Relaxed structures from a DFT study of these cases:
- bis(ethylcyclopentadienyl)ruthenium adsorbed on a full inhibitor layer of acetic acid (bound by AcOH + OH* → C2H3O2* + H2O; 3.8 per nm²) on a disordered RuO2 layer on Ru(0001), with 3.8 OH per nm² (a model of ruthenium's native oxide)
- the reaction Ru(EtCp)2 → C14H17Ru* + H* (by C-H scission; Ru(EtCp)2 = bis(ethylcyclopentadienyl)ruthenium) at a full inhibitor layer of acetic acid (bound by AcOH + OH* → C2H3O2* + H2O; 3.8 per nm²) on a disordered RuO2 layer on Ru(0001), with 3.8 OH per nm² (a model of ruthenium's native oxide)
- the reaction [C2H3O2]* + Ru(EtCp)2 → EtCp* + [C2H3O2]Ru(EtCp) (Ru(EtCp)2 = bis(ethylcyclopentadienyl)ruthenium) at a full inhibitor layer of acetic acid (bound by AcOH + OH* → C2H3O2* + H2O; 3.8 per nm²) on a disordered RuO2 layer on Ru(0001), with 3.8 OH per nm² (a model of ruthenium's native oxide)
- bis(ethylcyclopentadienyl)ruthenium adsorbed on a full inhibitor layer of acetic acid (bound by AcOH + OH* → C2H3O2* + H2O; 3.8 per nm²), less one molecule per cell, on a disordered RuO2 layer on Ru(0001), with 3.8 OH per nm² (a model of ruthenium's native oxide)
- the reaction Ru(EtCp)2 → C14H17Ru* + H* (by C-H scission; Ru(EtCp)2 = bis(ethylcyclopentadienyl)ruthenium) at a full inhibitor layer of acetic acid (bound by AcOH + OH* → C2H3O2* + H2O; 3.8 per nm²), less one molecule per cell, on a disordered RuO2 layer on Ru(0001), with 3.8 OH per nm² (a model of ruthenium's native oxide)
- the reaction O-H* + Ru(EtCp)2 → O-Ru(EtCp)* + EtCpH (Ru(EtCp)2 = bis(ethylcyclopentadienyl)ruthenium) at a full inhibitor layer of acetic acid (bound by AcOH + OH* → C2H3O2* + H2O; 3.8 per nm²), less one molecule per cell, on a disordered RuO2 layer on Ru(0001), with 3.8 OH per nm² (a model of ruthenium's native oxide)
- the reaction [C2H3O2]* + Ru(EtCp)2 → EtCp* + [C2H3O2]Ru(EtCp)* (Ru(EtCp)2 = bis(ethylcyclopentadienyl)ruthenium) at a full inhibitor layer of acetic acid (bound by AcOH + OH* → C2H3O2* + H2O; 3.8 per nm²), less one molecule per cell, on a disordered RuO2 layer on Ru(0001), with 3.8 OH per nm² (a model of ruthenium's native oxide)

They can include metastable forms and reference structures, such as a clean host or a free molecule. Learned potentials proposed many of the starting structures, and made any amorphous part.

A slab (C10H16O40Ru91, net moment 1.5 μB), relaxed in r2SCAN+rVV10 with the first 25 atoms held:
157
Lattice="13.485 0 0 -6.7425 11.6784 0 0 0 25" pbc="T T F"
Ru 1.348 0.779 6
Ru 4.045 0.779 6
Ru 6.742 0.779 6
Ru 9.439 0.779 6
Ru 12.136 0.779 6
Ru 0 3.114 6
Ru 2.697 3.114 6
Ru 5.394 3.114 6
Ru 8.091 3.114 6
Ru 10.788 3.114 6
Ru -1.349 5.45 6
Ru 1.348 5.45 6
Ru 4.045 5.45 6
Ru 6.742 5.45 6
Ru 9.439 5.45 6
Ru -2.697 7.786 6
Ru 0 7.786 6
Ru 2.697 7.786 6
Ru 5.394 7.786 6
Ru 8.091 7.786 6
Ru -4.046 10.121 6
Ru -1.349 10.121 6
Ru 1.348 10.121 6
Ru 4.045 10.121 6
Ru 6.742 10.121 6
Ru 5.384 1.564 8.038
Ru -1.354 3.9 8.045
Ru 1.353 3.896 8.029
Ru 6.743 3.854 8.03
Ru 9.418 3.87 8.023
Ru -2.667 6.238 8.021
Ru -0.017 6.242 8.041
Ru 2.718 6.236 8.043
Ru 5.384 6.237 8.031
Ru 8.096 6.266 8.014
Ru -4.043 8.543 8.032
Ru 6.742 8.547 8.024
Ru 1.348 8.572 8.042
Ru -5.376 10.915 8.031
Ru -2.696 10.902 8.048
Ru 5.384 10.92 8.044
Ru 0.014 1.544 8.062
Ru 10.785 1.541 8.055
Ru 2.69 1.557 8.091
Ru 8.099 1.556 8.088
Ru 4.052 3.891 8.067
Ru -1.343 8.58 8.078
Ru 4.078 8.587 8.075
Ru -0.022 10.879 8.07
Ru 2.693 10.877 8.086
Ru 6.784 5.421 9.987
Ru 1.345 5.521 10.035
Ru 9.454 5.461 9.992
Ru 6.785 10.232 10.022
Ru 6.693 0.748 10.119
Ru 10.708 3.064 10.068
Ru -0.035 3.191 10.06
Ru 4.092 5.457 10.125
Ru -2.699 7.776 10.117
Ru 0.002 7.784 10.14
Ru 2.77 7.778 10.105
Ru -4.048 10.112 10.065
Ru 1.322 0.807 10.218
Ru 9.456 0.849 10.184
Ru 4.063 0.875 10.19
Ru 12.181 0.863 10.179
Ru 5.477 3.062 10.155
Ru 2.63 3.153 10.165
Ru -1.313 5.447 10.187
Ru 5.424 7.697 10.183
Ru 8.168 7.813 10.167
Ru 1.23 10.028 10.159
Ru -1.363 10.105 10.247
Ru 4.216 10.07 10.237
Ru 8.08 3.009 10.252
O 2.6 10.753 11.366
O 9.484 2.331 11.684
O -0.676 4.172 11.773
O 6.914 5.168 11.885
O 9.585 5.166 11.869
O 1.248 5.941 12.026
O -2.433 10.112 12.048
O 6.662 0.681 12.088
O 12.028 1.239 12.141
O 4.075 1.255 12.128
O 2.212 3.353 12.076
O 3.027 7.868 12.095
O 5.008 10.042 12.13
O 1.269 1.042 12.213
O 4.082 5.266 12.248
O 5.566 7.46 12.193
O 8.409 7.705 12.237
Ru 6.732 8.966 12.27
Ru 6.496 11.429 12.253
Ru -3.946 11.49 12.253
Ru 4.103 3.218 12.44
Ru 1.773 9.282 12.634
Ru 6.808 2.559 12.701
Ru -2.138 5.45 12.708
Ru -0.177 7.37 12.69
Ru -2.923 8.121 12.673
O -5.445 10.313 12.74
Ru -0.588 10.513 12.829
Ru 0.793 4.326 13.117
Ru 8.24 5.836 13.113
Ru 5.766 5.846 13.268
Ru 2.724 6.378 13.262
O 5.614 3.79 13.533
O 8.145 3.888 13.579
O -1.278 8.662 13.557
O 11.017 3.751 13.693
Ru 9.501 2.52 13.805
O -0.498 5.718 13.776
O -3.38 6.537 13.756
O 1.369 7.754 13.844
O 0.966 10.417 13.838
Ru 11.899 2.018 13.996
O 0.109 2.813 13.996
O 10.343 0.883 14.191
O 7.686 1.536 14.285
O -3.664 11.374 14.295
O 6.135 11.625 14.332
O 3.411 2.874 14.506
O 7.116 6.482 14.482
O 4.328 6.648 14.512
O 6.071 9.386 14.456
O -1.417 11.435 14.49
O 2.188 4.754 14.65
H 4.597 7.568 14.669
C 5.812 10.516 14.922
C -2.592 11.513 14.948
C 2.99 3.845 15.15
C 7.245 1.559 15.569
O 9.539 2.985 15.789
O 6.365 2.293 15.939
O 11.73 2.508 15.986
H 4.016 10.531 16.002
H 8.942 0.368 16.111
C 5.083 10.623 16.224
H 0.636 11.26 16.251
C 4.02 0.116 16.415
C 7.91 0.52 16.42
C 10.629 2.934 16.437
H 4.576 1.028 16.637
C 3.366 4.02 16.582
H 2.975 0.22 16.69
H 4.376 3.642 16.735
H 5.252 11.593 16.686
H 3.278 5.065 16.867
H 5.374 9.808 16.883
H -2.262 10.977 16.974
H 2.673 3.433 17.191
H 7.836 0.804 17.468
C 10.593 3.435 17.846
H 10.673 4.523 17.811
H 9.64 3.185 18.309
H 11.429 3.038 18.415

A slab (C24H34O40Ru92, net moment 3.2 μB), relaxed in r2SCAN+rVV10 with the first 25 atoms held:
190
Lattice="13.485 0 0 -6.7425 11.6784 0 0 0 30" pbc="T T F"
Ru 1.348 0.779 6
Ru 4.045 0.779 6
Ru 6.742 0.779 6
Ru 9.439 0.779 6
Ru 12.136 0.779 6
Ru 0 3.114 6
Ru 2.697 3.114 6
Ru 5.394 3.114 6
Ru 8.091 3.114 6
Ru 10.788 3.114 6
Ru -1.349 5.45 6
Ru 1.348 5.45 6
Ru 4.045 5.45 6
Ru 6.742 5.45 6
Ru 9.439 5.45 6
Ru -2.697 7.786 6
Ru 0 7.786 6
Ru 2.697 7.786 6
Ru 5.394 7.786 6
Ru 8.091 7.786 6
Ru -4.046 10.121 6
Ru -1.349 10.121 6
Ru 1.348 10.121 6
Ru 4.045 10.121 6
Ru 6.742 10.121 6
Ru 5.384 1.566 8.034
Ru -1.357 3.9 8.041
Ru 1.355 3.895 8.025
Ru 6.743 3.857 8.034
Ru 9.415 3.869 8.024
Ru -2.665 6.245 8.024
Ru -0.018 6.24 8.03
Ru 2.718 6.236 8.037
Ru 5.387 6.238 8.036
Ru 8.093 6.269 8.025
Ru -4.043 8.544 8.034
Ru 6.746 8.544 8.027
Ru 1.348 8.574 8.037
Ru -5.371 10.912 8.03
Ru 5.381 10.918 8.04
Ru 0.015 1.54 8.055
Ru 10.782 1.541 8.056
Ru 2.692 1.558 8.092
Ru 8.099 1.558 8.088
Ru 4.051 3.89 8.067
Ru -1.351 8.586 8.082
Ru 4.08 8.588 8.07
Ru -2.694 10.899 8.053
Ru -0.029 10.877 8.071
Ru 2.692 10.878 8.086
Ru -0.036 3.188 10.048
Ru 6.78 5.427 10.007
Ru 1.338 5.521 10.025
Ru 9.45 5.472 9.99
Ru 6.786 10.228 10.015
Ru 6.691 0.752 10.112
Ru 10.71 3.067 10.068
Ru 4.089 5.461 10.117
Ru -2.691 7.761 10.113
Ru -0.005 7.789 10.13
Ru 2.77 7.781 10.091
Ru -4.043 10.112 10.076
Ru 1.324 0.805 10.212
Ru 9.454 0.85 10.185
Ru 4.063 0.869 10.187
Ru 12.182 0.86 10.167
Ru 5.471 3.065 10.155
Ru 2.625 3.154 10.167
Ru -1.325 5.44 10.185
Ru 5.418 7.701 10.189
Ru 8.192 7.816 10.215
Ru 1.225 10.027 10.158
Ru 4.216 10.071 10.232
Ru 8.074 3.005 10.261
Ru -1.381 10.102 10.292
O 2.599 10.753 11.358
O 9.486 2.33 11.683
O -0.661 4.108 11.767
O 9.518 5.142 11.858
O 6.901 5.248 11.913
O 1.228 5.914 12.012
O 6.678 0.707 12.079
O 12.036 1.24 12.12
O 4.076 1.274 12.113
O 2.203 3.355 12.078
O 3.001 7.874 12.072
O 5.013 10.044 12.116
O -2.427 10.117 12.136
O 1.261 1.047 12.197
O 4.083 5.284 12.227
O 5.544 7.488 12.211
Ru 6.494 11.425 12.248
O 8.41 7.717 12.323
Ru 6.746 8.961 12.259
Ru -3.943 11.505 12.251
Ru 4.098 3.239 12.421
Ru -0.195 7.352 12.63
Ru 1.759 9.291 12.63
Ru 6.815 2.568 12.726
Ru -2.16 5.383 12.671
O -5.447 10.329 12.758
Ru -0.574 10.554 12.847
Ru -2.917 8.177 12.968
Ru 0.771 4.308 13.13
Ru 8.27 5.811 13.148
Ru 2.695 6.394 13.246
Ru 5.704 5.868 13.273
O 5.605 3.792 13.525
O 8.145 3.865 13.638
O -1.136 8.689 13.584
O 10.994 3.698 13.7
O -0.54 5.702 13.742
Ru 9.488 2.452 13.798
O -3.381 6.402 13.787
O 1.34 7.751 13.822
O 0.987 10.451 13.84
Ru 11.888 1.968 13.983
O 0.088 2.8 14.02
O 10.343 0.801 14.115
O 7.665 1.494 14.288
O 6.12 11.589 14.347
O -3.681 11.66 14.28
O -1.428 11.593 14.442
O 3.373 3.006 14.517
O 4.283 6.721 14.5
O 5.962 9.36 14.481
H 4.518 7.659 14.587
O 2.106 4.839 14.682
O 7.075 6.364 14.699
C 4.154 0.147 14.89
H 7.089 7.305 14.931
C -3.338 8.83 14.907
C 5.753 10.508 14.944
H 7.924 8.946 14.995
C 3.011 4.01 15.139
H -2.587 4.97 15.536
C -4.621 8.996 15.512
C 7.249 1.57 15.58
O 9.523 2.677 15.831
H -1.297 9.051 15.825
C -2.369 9.108 15.94
O 11.726 2.296 16.007
O 6.511 2.432 15.982
H 4.009 10.897 16.034
H 8.745 0.118 16.062
H 4.208 1.791 16.171
C 4.066 0.72 16.27
C 5.053 10.658 16.257
H 0.345 11.26 16.251
C 7.761 0.428 16.407
H 4.669 4.123 16.443
H 8.321 5.017 16.352
H -0.348 6.319 16.351
C 10.582 2.506 16.501
C 3.599 4.335 16.475
C -2.952 5.368 16.468
H 3.09 0.51 16.702
H 3.405 5.371 16.737
Ru -3.54 7.47 16.688
H 5.101 9.732 16.827
H 5.472 11.495 16.813
H 4.873 0.342 16.886
C 9.168 5.418 16.888
C -4.457 9.432 16.864
C -3.051 9.497 17.147
H 3.147 3.68 17.225
H -0.159 4.012 17.241
C -0.641 6.124 17.386
H 7.767 0.713 17.458
C -2.13 5.992 17.452
H -5.257 9.66 17.554
C 0.074 4.866 17.882
H 1.155 5.013 17.866
C 10.458 2.507 17.993
H -0.328 6.99 17.978
C 9.136 6.064 18.159
H 10.41 1.466 18.326
H 9.552 3.023 18.297
H 11.337 2.97 18.438
H -1.925 10.836 18.376
C -3.004 6.414 18.508
C -2.408 9.858 18.456
H -1.6 9.147 18.654
H 8.255 6.255 18.753
H -0.218 4.622 18.907
H -2.693 6.933 19.404
H -4.124 10.683 19.495
C -3.381 9.894 19.628
H -3.916 8.948 19.728
H -2.854 10.091 20.562

A slab (C24H34O40Ru92, net moment 3.1 μB), relaxed in r2SCAN+rVV10 with the first 25 atoms held:
190
Lattice="13.485 0 0 -6.7425 11.6784 0 0 0 30" pbc="T T F"
Ru 1.348 0.779 6
Ru 4.045 0.779 6
Ru 6.742 0.779 6
Ru 9.439 0.779 6
Ru 12.136 0.779 6
Ru 0 3.114 6
Ru 2.697 3.114 6
Ru 5.394 3.114 6
Ru 8.091 3.114 6
Ru 10.788 3.114 6
Ru -1.349 5.45 6
Ru 1.348 5.45 6
Ru 4.045 5.45 6
Ru 6.742 5.45 6
Ru 9.439 5.45 6
Ru -2.697 7.786 6
Ru 0 7.786 6
Ru 2.697 7.786 6
Ru 5.394 7.786 6
Ru 8.091 7.786 6
Ru -4.046 10.121 6
Ru -1.349 10.121 6
Ru 1.348 10.121 6
Ru 4.045 10.121 6
Ru 6.742 10.121 6
Ru 5.384 1.566 8.035
Ru -1.357 3.901 8.041
Ru 1.355 3.895 8.024
Ru 6.744 3.857 8.033
Ru 9.415 3.869 8.025
Ru -2.665 6.245 8.024
Ru -0.019 6.24 8.03
Ru 2.718 6.236 8.036
Ru 5.387 6.238 8.036
Ru 8.093 6.27 8.025
Ru -4.042 8.543 8.034
Ru 6.746 8.544 8.027
Ru 1.348 8.574 8.035
Ru -5.372 10.912 8.029
Ru 5.381 10.919 8.04
Ru 0.016 1.54 8.056
Ru 10.782 1.542 8.056
Ru 2.691 1.557 8.092
Ru 8.099 1.558 8.09
Ru 4.052 3.89 8.066
Ru -1.352 8.586 8.081
Ru 4.08 8.589 8.069
Ru -2.694 10.899 8.053
Ru -0.029 10.877 8.072
Ru 2.692 10.878 8.087
Ru -0.037 3.187 10.047
Ru 6.78 5.428 10.006
Ru 1.339 5.521 10.022
Ru 9.449 5.472 9.993
Ru 6.785 10.229 10.014
Ru 6.69 0.752 10.115
Ru 10.709 3.067 10.069
Ru 4.088 5.461 10.116
Ru -2.689 7.758 10.114
Ru -0.004 7.789 10.126
Ru 2.769 7.782 10.088
Ru -4.043 10.113 10.075
Ru 1.325 0.803 10.216
Ru 4.063 0.869 10.189
Ru 9.454 0.851 10.187
Ru 12.181 0.86 10.166
Ru 5.471 3.065 10.154
Ru 2.625 3.153 10.166
Ru -1.322 5.44 10.193
Ru 5.417 7.702 10.186
Ru 8.192 7.817 10.214
Ru 1.225 10.027 10.158
Ru 4.215 10.072 10.231
Ru 8.073 3.005 10.264
Ru -1.38 10.102 10.293
O 2.598 10.755 11.358
O 9.485 2.334 11.686
O -0.675 4.113 11.762
O 9.508 5.141 11.863
O 6.897 5.25 11.912
O 1.229 5.918 12.006
O 6.675 0.708 12.083
O 12.036 1.243 12.12
O 4.075 1.273 12.116
O 2.201 3.354 12.078
O 2.999 7.882 12.07
O 5.011 10.049 12.114
O -2.432 10.112 12.138
O 1.261 1.05 12.201
O 4.08 5.284 12.224
O 5.538 7.491 12.207
Ru 6.494 11.428 12.248
O 8.407 7.72 12.324
Ru 6.741 8.964 12.26
Ru -3.943 11.504 12.252
Ru 4.094 3.239 12.424
Ru -0.201 7.355 12.623
Ru 1.754 9.295 12.629
Ru 6.816 2.571 12.728
Ru -2.171 5.382 12.678
O -5.448 10.33 12.757
Ru -0.58 10.552 12.851
Ru -2.927 8.173 12.975
Ru 0.767 4.31 13.117
Ru 8.262 5.819 13.148
Ru 2.693 6.397 13.239
Ru 5.699 5.874 13.269
O 5.606 3.795 13.519
O 8.141 3.87 13.645
O -1.14 8.685 13.584
O 10.991 3.705 13.719
O -0.543 5.705 13.727
Ru 9.486 2.455 13.807
O -3.388 6.397 13.802
O 1.336 7.75 13.816
O 0.983 10.453 13.842
Ru 11.887 1.972 13.984
O 0.089 2.801 14.02
O 10.342 0.805 14.116
O 7.661 1.497 14.293
O 6.111 11.578 14.348
O -3.685 11.66 14.282
O 3.405 3.017 14.523
O 4.276 6.726 14.501
O 5.958 9.347 14.469
O -1.434 11.578 14.46
H 4.516 7.664 14.582
O 2.113 4.838 14.661
O 7.062 6.411 14.681
C 4.146 0.138 14.899
H 7.069 7.36 14.883
C -3.333 8.818 14.914
C 5.736 10.494 14.933
H 7.937 9.032 14.995
C 2.992 4 15.148
C -4.608 9.044 15.514
C 7.236 1.576 15.582
O 9.531 2.67 15.841
H -2.379 5.021 15.769
H -1.288 8.953 15.836
O 11.738 2.304 16.007
O 6.493 2.436 15.976
H 8.414 4.984 15.988
C -2.357 9.046 15.951
H 3.953 10.807 15.982
H 8.738 0.135 16.083
H 4.208 1.775 16.188
H -0.238 6.707 16.179
C 5.003 10.628 16.229
C 4.046 0.706 16.282
H 0.339 11.266 16.253
C 7.747 0.437 16.416
C 10.595 2.513 16.506
C 3.468 4.291 16.534
H -0.091 4.985 16.483
C -2.952 5.387 16.607
H 3.06 0.513 16.695
H 4.484 3.92 16.659
H 3.413 5.362 16.719
C 9.107 5.394 16.703
Ru -3.626 7.466 16.704
H 5.087 9.713 16.813
H 5.367 11.493 16.781
H 4.834 0.313 16.914
C -4.427 9.477 16.864
C -0.014 5.969 16.951
H 2.807 3.782 17.242
C -3.022 9.474 17.151
H 1.023 6.107 17.262
H 7.74 0.724 17.466
H -5.217 9.757 17.547
C -2.405 5.987 17.782
C 8.757 6.013 17.935
C 10.478 2.527 17.998
C -0.956 6.096 18.139
H 10.313 1.498 18.331
H 9.632 3.137 18.304
H 7.754 6.169 18.301
H -1.709 10.694 18.313
H 11.402 2.891 18.443
C -2.361 9.826 18.453
C -3.515 6.388 18.594
H -0.785 7.043 18.662
H -1.695 9.009 18.744
H -0.727 5.312 18.874
H -3.957 10.997 19.341
H -3.437 6.888 19.549
C -3.345 10.123 19.577
H -4.019 9.28 19.743
H -2.819 10.327 20.51

A slab (C24H34O40Ru92, net moment 2 μB), relaxed in r2SCAN+rVV10 with the first 25 atoms held:
190
Lattice="13.485 0 0 -6.7425 11.6784 0 0 0 30" pbc="T T F"
Ru 1.348 0.779 6
Ru 4.045 0.779 6
Ru 6.742 0.779 6
Ru 9.439 0.779 6
Ru 12.136 0.779 6
Ru 0 3.114 6
Ru 2.697 3.114 6
Ru 5.394 3.114 6
Ru 8.091 3.114 6
Ru 10.788 3.114 6
Ru -1.349 5.45 6
Ru 1.348 5.45 6
Ru 4.045 5.45 6
Ru 6.742 5.45 6
Ru 9.439 5.45 6
Ru -2.697 7.786 6
Ru 0 7.786 6
Ru 2.697 7.786 6
Ru 5.394 7.786 6
Ru 8.091 7.786 6
Ru -4.046 10.121 6
Ru -1.349 10.121 6
Ru 1.348 10.121 6
Ru 4.045 10.121 6
Ru 6.742 10.121 6
Ru 5.384 1.565 8.04
Ru -1.358 3.899 8.043
Ru 1.357 3.894 8.029
Ru 6.742 3.859 8.038
Ru 9.417 3.871 8.025
Ru -2.669 6.238 8.023
Ru -0.015 6.243 8.036
Ru 2.717 6.236 8.038
Ru 5.39 6.235 8.035
Ru 8.091 6.264 8.023
Ru -4.046 8.544 8.029
Ru 6.744 8.544 8.029
Ru 1.347 8.574 8.043
Ru -5.377 10.917 8.026
Ru -2.697 10.904 8.047
Ru 5.38 10.918 8.039
Ru 0.019 1.541 8.06
Ru 10.781 1.545 8.056
Ru 2.689 1.557 8.094
Ru 8.099 1.558 8.09
Ru 4.05 3.888 8.066
Ru -1.342 8.58 8.075
Ru 4.077 8.587 8.073
Ru -0.023 10.881 8.071
Ru 2.691 10.879 8.087
Ru 6.781 5.425 10.018
Ru 1.342 5.515 10.03
Ru 9.444 5.462 9.998
Ru 6.781 10.234 10.014
Ru 6.695 0.751 10.121
Ru 10.707 3.071 10.069
Ru -0.035 3.191 10.052
Ru 4.091 5.457 10.114
Ru -2.702 7.781 10.105
Ru -0.002 7.784 10.143
Ru 2.771 7.775 10.099
Ru -4.053 10.118 10.061
Ru 1.329 0.802 10.238
Ru 4.062 0.879 10.199
Ru 9.454 0.851 10.19
Ru 12.178 0.856 10.164
Ru 5.484 3.064 10.159
Ru 2.626 3.152 10.171
Ru -1.328 5.447 10.169
Ru 5.42 7.702 10.18
Ru 8.171 7.816 10.174
Ru 1.225 10.025 10.164
Ru -1.37 10.098 10.244
Ru 4.207 10.072 10.227
Ru 8.077 3.014 10.256
O 2.594 10.75 11.364
O 9.48 2.348 11.694
O -0.686 4.119 11.767
O 9.523 5.167 11.881
O 6.9 5.26 11.936
O 1.261 5.879 12.023
O 6.683 0.706 12.087
O 12.025 1.234 12.113
O 4.083 1.258 12.137
O 2.214 3.344 12.088
O 3.017 7.858 12.08
O -2.412 10.112 12.055
O 5.014 10.066 12.108
O 1.286 1.051 12.23
O 4.086 5.263 12.22
O 5.56 7.481 12.191
Ru 6.519 11.439 12.239
O 8.408 7.713 12.264
Ru 6.723 8.973 12.269
Ru -3.93 11.484 12.257
Ru 4.111 3.234 12.457
Ru -2.872 8.112 12.647
Ru 1.767 9.264 12.628
Ru 6.791 2.586 12.695
Ru -2.155 5.407 12.675
Ru -0.144 7.327 12.675
O -5.438 10.315 12.759
Ru -0.56 10.503 12.816
Ru 0.739 4.277 13.111
Ru 8.247 5.858 13.167
Ru 5.714 5.885 13.319
Ru 2.75 6.366 13.279
O -1.231 8.654 13.528
O 5.615 3.83 13.551
O 8.136 3.906 13.626
O 11.009 3.734 13.71
O -3.347 6.515 13.731
Ru 9.483 2.522 13.798
O -0.53 5.683 13.759
O 1.015 10.44 13.833
O 1.382 7.73 13.863
Ru 11.866 1.961 13.968
O 0.089 2.766 14.004
O 10.29 0.86 14.132
O 7.65 1.545 14.288
O -3.649 11.393 14.321
O 6.059 11.613 14.331
O 4.235 6.567 14.351
H -4.581 8.602 14.444
O 5.991 9.377 14.387
O 3.424 2.876 14.491
O -1.398 11.358 14.508
O 7.13 6.487 14.644
O 2.144 4.735 14.674
C 5.61 10.485 14.806
C -2.568 11.453 14.968
C 2.691 3.641 15.13
C 7.187 1.521 15.547
C -4.521 8.565 15.522
H 3.628 10.368 15.473
O 9.57 2.895 15.836
O 6.273 2.219 15.924
H 5.575 5.095 15.909
H -3.215 6.784 15.943
C 4.613 10.531 15.919
O 11.75 2.36 15.977
H -5.73 10.339 16.034
H 8.886 0.326 16.085
H 4.514 7.528 16.24
H 0.578 11.224 16.238
C -3.839 7.578 16.318
C 7.858 0.483 16.4
C -5.19 9.469 16.364
H 4.612 11.499 16.415
C 10.653 2.742 16.472
H 1.339 2.759 16.453
C 2.299 3.283 16.529
C -2.671 11.64 16.458
H 4.813 9.719 16.614
H 3.047 0.182 16.746
Ru 7.489 7.374 16.681
H 4.745 0.768 16.752
C 5.455 5.543 16.894
C 5.216 7.035 16.893
H -2.341 10.717 16.942
H 3.04 2.626 16.978
H 7.82 3.794 17.105
H 2.145 4.183 17.121
H 7.79 0.77 17.448
H 4.627 5.005 17.389
C 6.725 5.513 17.71
C -4.136 7.878 17.669
C -4.983 9.043 17.714
C 10.65 3.028 17.945
C 7.511 4.29 18.024
C 5.792 7.6 18.035
H 0.947 0.046 18.069
H 10.667 4.11 18.088
H 6.272 10.697 18.209
H 5.851 2.935 18.343
H 9.741 2.644 18.404
H 11.534 2.595 18.408
H 5.597 8.582 18.442
H -3.776 7.334 18.531
H 8.418 4.596 18.554
C 6.732 6.65 18.552
C -6.285 10.985 18.705
C 6.71 3.317 18.895
C -5.382 9.784 18.953
H 7.321 2.458 19.183
H 7.346 6.777 19.433
H -4.458 10.124 19.437
H -6.542 11.472 19.647
H 7.638 9.098 19.669
H 6.36 3.803 19.81
